{"compound": "GdYCuO4", "space_group": "Cmcm", "method": "DFT (r2SCAN)", "enthalpy of formation [eV atom⁻¹]": -2.9}
{"compound": "MgLaPd", "space_group": "P6̄2m", "method": "rev-vdW-DF2", "density of states within about 0.2 eV of the Fermi energy [states/eV per atom]": 0.678}
{"compound": "Al₈As₇Sb", "space_group": "Cm", "system": "indium atom occupying an aluminum lattice site (site 5 of 8), 1 out of 16", "method": "DFT (r2SCAN)", "lattice parameter a [Å]": 13.52, "lattice constant b [Å]": 4.079, "c-axis lattice parameter [Å]": 14.12, "average distance from the dopant site to its 4 nearest neighbors [Å]": 2.625, "volume change per atom [%]": 1.287}
{"compound": "TaNi3", "system": "(0001) film, about 13 Å thick, with Fe for the outermost Ni", "method": "DFT (PBEsol)", "net magnetization [μB/atom]": 0.4}
{"compound": "CdHgTe₂", "space_group": "P3₁21", "system": "indium atom occupying a mercury lattice site, 1 out of 9", "method": "DFT (PBEsol)", "substitution energy E_sub [eV]": 0.1}
{"compound": "CuMoO₄-III", "system": "(100) surface plane, thickness t = 13.9 Å", "method": "DFT (r2SCAN)", "remark": "not the ground state", "net magnetization [μB/atom]": 0.2}
{"compound": "Hf₃Ti₂In₃", "space_group": "P6₃/mcm", "method": "PET-MAD-S 1.6 (machine-learned potential)", "C44 [GPa]": 36.46, "Poisson's ratio (Voigt–Reuss–Hill average)": 0.337}
{"compound": "MgScZr₂", "space_group": "Pmm2", "method": "HISS", "density of states within about 0.2 eV of the Fermi energy [states/eV per atom]": 0.545, "mean Fermi speed [10⁵ m/s]": 3.427}